## AlPaMoO7 (aluminum protactinium molybdenum oxide) [R3m]
DFT-r2SCAN results
average volume per atom: 22.4 Å³/atom

## lithium indium diselenide (LiInSe2) [R-3m]
DFT-r2SCAN results
average volume per atom: 21.7 Å³/atom

## Ti-Tc compound TiTc5 [P-62m]
DFT-r2SCAN results
average volume per atom: 14.5 Å³/atom

## Li2Si5O11 [Aem2]
r2SCAN+rVV10 results
average volume per atom: 12.2 Å³/atom

## LiBeB2N3 [Cm]
DFT-r2SCAN results
average volume per atom: 9.5 Å³/atom

## Hf3F11 (hafnium fluoride) [P1]
DFT-r2SCAN results
average volume per atom: 12.9 Å³/atom

## ScTiTaO6 (scandium titanium tantalum oxide) [Pc]
DFT-r2SCAN results
average volume per atom: 11.2 Å³/atom

## Sr5Au4 [P21/c]
DFT-PBEsol results
average volume per atom: 30.1 Å³/atom